Simulation summary

S1 Se1 Zr1 (P3m1) was studied in PBE+D3(BJ), where its average electron effective mass equals 0.51 m_e. GaSc5N6 (P-6m2) (+1.5% uniaxial strain along [0001]) was studied in PBEsol, where its average electron effective mass equals 0.52 m_e. Within LDA, cubic perovskite calcium titanium trioxide is found to have an average electron effective mass of 0.52 m_e. Within GLLB-SC, GaAlP2 (R3m) (+1.5% uniaxial strain along [1-100]) is found to have an average electron effective mass of 0.32 m_e.